Calculated properties

zinc hydroxyfluoride [Pnma, No. 62] by r²SCAN → n(Zn 3d) per atom summed over filled states 10, mean energy of the filled zinc 3d states measured from the valence band edge -3.87 eV, n(O 2p) per atom summed over filled states 5.3, mean energy of the filled oxygen 2p states measured from the valence band edge -3.15 eV, n(H 1s) per atom summed over filled states 0.3, mean energy of the filled hydrogen 1s states measured from the valence band edge -6.13 eV
Cl$_5$SbTl$_2$ [C2, No. 5] by r²SCAN+rVV10 → n(Cl 3p) per atom summed over filled states 5.4, mean energy of the filled chlorine 3p states measured from the valence band edge -2.26 eV
Ge$_2$SeSnTe$_2$ [Cmc2$_1$, No. 36] by r²SCAN+rVV10 → n(Sn 5s) per atom summed over filled states 1.9, mean energy of the filled tin 5s states measured from the valence band edge -6.14 eV, n(Sn 5p) per atom summed over filled states 1.9, n(Ge 4s) per atom summed over filled states 1.9, mean energy of the filled germanium 4s states measured from the valence band edge -7.17 eV, n(Ge 4p) per atom summed over filled states 2.1
NiPtRhV [I$\bar{4}$m2, No. 119] by r²SCAN → n(V 3d) per atom summed over filled states 3.8, V 3d-band center vs. E$_F$ (occupied states) -2.38 eV, n(Ni 3d) per atom summed over filled states 8.8, Ni 3d-band center vs. E$_F$ (occupied states) -1.85 eV, n(Rh 4d) per atom summed over filled states 8.3, Rh 4d-band center vs. E$_F$ (occupied states) -3.05 eV
Li5ScO4 [P2/m] by r²SCAN → n(Sc 3d) per atom summed over filled states 1.3, mean energy of the filled scandium 3d states measured from the valence band edge -2.18 eV, n(O 2p) per atom summed over filled states 5.3, mean energy of the filled oxygen 2p states measured from the valence band edge -1.50 eV
Bi6Ti3RuO18 [P1] by r²SCAN → n(Bi 6s) per atom summed over filled states 1.8, Bi 6s-band center vs. E$_F$ (occupied states) -8.52 eV, n(Bi 6p) per atom summed over filled states 1.3, Bi 6p-band center vs. E$_F$ (occupied states) -4.02 eV, n(Ti 3d) per atom summed over filled states 2.0, Ti 3d-band center vs. E$_F$ (occupied states) -3.58 eV
Ni2CuAl [P4/mmm] by r²SCAN → n(Ni 3d) per atom summed over filled states 8.9, Ni 3d-band center vs. E$_F$ (occupied states) -1.86 eV, n(Cu 3d) per atom summed over filled states 9.7, Cu 3d-band center vs. E$_F$ (occupied states) -3.34 eV, n(Al 3p) per atom summed over filled states 2.4, Al 3p-band center vs. E$_F$ (occupied states) -4.40 eV
Ba2NiAu [Amm2] by r²SCAN → n(Ba 5p) per atom summed over filled states 6.0, Ba 5p-band center vs. E$_F$ (occupied states) -14.23 eV, n(Ni 3d) per atom summed over filled states 9.2, Ni 3d-band center vs. E$_F$ (occupied states) -1.10 eV, n(Au 5d) per atom summed over filled states 9.8, Au 5d-band center vs. E$_F$ (occupied states) -4.82 eV